First-principles data

compound, symmetry, theory, result
orthorhombic IrCaGe2, Cmcm, r²SCAN, bare conduction-electron plasma energy Ep 4.90 eV; minimum unscreened plasma energy over polarizations 3.50 eV; ħω of the lowest plasmon 16.36 eV; −ε1/ε2 at 633 nm 0.34; absorptance averaged over the solar spectrum in the opaque limit 42 %; visible transmittance T_vis at a film thickness of 10 nm 37 %
orthorhombic Au3Ca4Si, Pmm2, r²SCAN, bare conduction-electron plasma energy Ep 3.35 eV; minimum unscreened plasma energy over polarizations 2.47 eV; ħω of the lowest plasmon 11.49 eV; −ε1/ε2 at 633 nm 0.16; absorptance averaged over the solar spectrum in the opaque limit 43 %; visible transmittance T_vis at a film thickness of 10 nm 42 %
Sc4PdZn2In, R-3m, r²SCAN, bare conduction-electron plasma energy Ep 3.79 eV; ħω of the lowest plasmon 12.82 eV; absorptance averaged over the solar spectrum in the opaque limit 47 %; visible transmittance T_vis at a film thickness of 10 nm 34 %; width of the hyperbolic region 0.00 eV; average interband ε₂ between 800 and 2500 nm 21
tetragonal Al4ZnBa2Si3, P-4m2, r²SCAN, bare conduction-electron plasma energy Ep 4.47 eV; minimum unscreened plasma energy over polarizations 1.31 eV; ħω of the lowest plasmon 12.58 eV; −ε1/ε2 at 633 nm 0.03; absorptance averaged over the solar spectrum in the opaque limit 41 %; visible transmittance T_vis at a film thickness of 10 nm 21 %
orthorhombic InY3O, Ama2, r2SCAN+rVV10, bare conduction-electron plasma energy Ep 1.47 eV; minimum unscreened plasma energy over polarizations 0.99 eV; ħω of the lowest plasmon 12.54 eV; −ε1/ε2 at 633 nm 0.16; absorptance averaged over the solar spectrum in the opaque limit 48 %; visible transmittance T_vis at a film thickness of 10 nm 36 %
monoclinic Al3V2Ti4C3, C2/c, r²SCAN, bare conduction-electron plasma energy Ep 2.62 eV; minimum unscreened plasma energy over polarizations 2.40 eV; ħω of the lowest plasmon 17.45 eV; absorptance averaged over the solar spectrum in the opaque limit 49 %; visible transmittance T_vis at a film thickness of 10 nm 27 %; width of the hyperbolic region 0.00 eV
tetragonal Mn2MoV3, P4/mmm, r²SCAN, bare conduction-electron plasma energy Ep 3.61 eV; minimum unscreened plasma energy over polarizations 1.43 eV; ħω of the lowest plasmon 12.37 eV; absorptance averaged over the solar spectrum in the opaque limit 39 %; visible transmittance T_vis at a film thickness of 10 nm 16 %; width of the hyperbolic region 0.00 eV
hexagonal Zr2Sc3Sb3, P63/mcm, r²SCAN, bare conduction-electron plasma energy Ep 3.04 eV; minimum unscreened plasma energy over polarizations 2.57 eV; ħω of the lowest plasmon 16.32 eV; absorptance averaged over the solar spectrum in the opaque limit 50 %; visible transmittance T_vis at a film thickness of 10 nm 35 %; width of the hyperbolic region 0.00 eV
monoclinic Ga2InAu3, P21/m, r²SCAN, bare conduction-electron plasma energy Ep 6.42 eV; minimum unscreened plasma energy over polarizations 5.51 eV; ħω of the lowest plasmon 11.25 eV; −ε1/ε2 at 633 nm 0.81; absorptance averaged over the solar spectrum in the opaque limit 23 %; visible transmittance T_vis at a film thickness of 10 nm 20 %
tetragonal Al4Pd3La2Ge, P-4m2, r²SCAN, bare conduction-electron plasma energy Ep 3.98 eV; minimum unscreened plasma energy over polarizations 2.22 eV; ħω of the lowest plasmon 13.24 eV; −ε1/ε2 at 633 nm 0.19; absorptance averaged over the solar spectrum in the opaque limit 39 %; visible transmittance T_vis at a film thickness of 10 nm 26 %
tetragonal Sn4PtIr3Mg2, P-4m2, r²SCAN, bare conduction-electron plasma energy Ep 3.80 eV; minimum unscreened plasma energy over polarizations 3.17 eV; ħω of the lowest plasmon 14.98 eV; −ε1/ε2 at 633 nm 0.04; absorptance averaged over the solar spectrum in the opaque limit 42 %; visible transmittance T_vis at a film thickness of 10 nm 23 %
tetragonal Sn4GaAu3Ba2, P-4m2, r²SCAN, bare conduction-electron plasma energy Ep 4.25 eV; minimum unscreened plasma energy over polarizations 2.56 eV; ħω of the lowest plasmon 11.31 eV; −ε1/ε2 at 633 nm 0.08; absorptance averaged over the solar spectrum in the opaque limit 40 %; visible transmittance T_vis at a film thickness of 10 nm 28 %
tetragonal Co2ScAs2, P4/nmm, r²SCAN, bare conduction-electron plasma energy Ep 4.06 eV; minimum unscreened plasma energy over polarizations 2.90 eV; ħω of the lowest plasmon 19.61 eV; absorptance averaged over the solar spectrum in the opaque limit 47 %; visible transmittance T_vis at a film thickness of 10 nm 23 %; width of the hyperbolic region 0.00 eV
tetragonal Rh4NiSc5, P4/mmm, r²SCAN, bare conduction-electron plasma energy Ep 4.35 eV; minimum unscreened plasma energy over polarizations 3.91 eV; ħω of the lowest plasmon 11.20 eV; −ε1/ε2 at 633 nm 0.55; absorptance averaged over the solar spectrum in the opaque limit 41 %; visible transmittance T_vis at a film thickness of 10 nm 48 %
rhombohedral Ag3Ba, R-3m, r²SCAN, bare conduction-electron plasma energy Ep 4.36 eV; minimum unscreened plasma energy over polarizations 3.01 eV; ħω of the lowest plasmon 7.32 eV; −ε1/ε2 at 633 nm 0.99; absorptance averaged over the solar spectrum in the opaque limit 36 %; visible transmittance T_vis at a film thickness of 10 nm 51 %
tetragonal Rh4Fe3, I4/mmm, r²SCAN, bare conduction-electron plasma energy Ep 5.25 eV; minimum unscreened plasma energy over polarizations 4.32 eV; ħω of the lowest plasmon 8.81 eV; −ε1/ε2 at 633 nm 0.31; absorptance averaged over the solar spectrum in the opaque limit 35 %; visible transmittance T_vis at a film thickness of 10 nm 18 %
monoclinic SnAu8Pd2, C2/m, r²SCAN, bare conduction-electron plasma energy Ep 6.19 eV; minimum unscreened plasma energy over polarizations 5.94 eV; −ε1/ε2 at 633 nm 0.71; absorptance averaged over the solar spectrum in the opaque limit 29 %; visible transmittance T_vis at a film thickness of 10 nm 31 %; width of the hyperbolic region 0.00 eV
Rb3Pb2CeS6, C2/m, r2SCAN+rVV10, bare conduction-electron plasma energy Ep 1.53 eV; minimum unscreened plasma energy over polarizations 0.29 eV; ħω of the lowest plasmon 0.73 eV; energy width of the transparent range above the plasmon 0.12 eV; absorptance averaged over the solar spectrum in the opaque limit 79 %; visible transmittance T_vis at a film thickness of 10 nm 71 %
tetragonal SnPd6Sb, P4/mmm, r²SCAN, bare conduction-electron plasma energy Ep 3.71 eV; minimum unscreened plasma energy over polarizations 3.22 eV; ħω of the lowest plasmon 13.71 eV; −ε1/ε2 at 633 nm 0.24; absorptance averaged over the solar spectrum in the opaque limit 37 %; visible transmittance T_vis at a film thickness of 10 nm 16 %
orthorhombic In2ScSr, Pmma, r²SCAN, bare conduction-electron plasma energy Ep 3.58 eV; minimum unscreened plasma energy over polarizations 3.11 eV; ħω of the lowest plasmon 11.47 eV; absorptance averaged over the solar spectrum in the opaque limit 44 %; visible transmittance T_vis at a film thickness of 10 nm 24 %; width of the hyperbolic region 0.00 eV
cubic ReZnRa2O6, Fm-3m, r²SCAN, bare conduction-electron plasma energy Ep 1.15 eV; ħω of the lowest plasmon 0.82 eV; energy width of the transparent range above the plasmon 1.90 eV; absorptance averaged over the solar spectrum in the opaque limit 80 %; visible transmittance T_vis at a film thickness of 10 nm 93 %; average interband ε₂ between 800 and 2500 nm 0.15
tetragonal Ga4AgCu, P4/mmm, r²SCAN, bare conduction-electron plasma energy Ep 7.50 eV; minimum unscreened plasma energy over polarizations 6.53 eV; ħω of the lowest plasmon 13.66 eV; −ε1/ε2 at 633 nm 0.51; absorptance averaged over the solar spectrum in the opaque limit 22 %; visible transmittance T_vis at a film thickness of 10 nm 11 %
orthorhombic Al2Zn2Ag7, Imm2, r²SCAN, bare conduction-electron plasma energy Ep 6.93 eV; minimum unscreened plasma energy over polarizations 6.35 eV; −ε1/ε2 at 633 nm 1.2; absorptance averaged over the solar spectrum in the opaque limit 24 %; visible transmittance T_vis at a film thickness of 10 nm 29 %; width of the hyperbolic region 0.00 eV
monoclinic Sn2Ag4Ba3, C2/m, r²SCAN, bare conduction-electron plasma energy Ep 2.20 eV; minimum unscreened plasma energy over polarizations 0.82 eV; ħω of the lowest plasmon 8.43 eV; −ε1/ε2 at 633 nm 0.65; absorptance averaged over the solar spectrum in the opaque limit 45 %; visible transmittance T_vis at a film thickness of 10 nm 49 %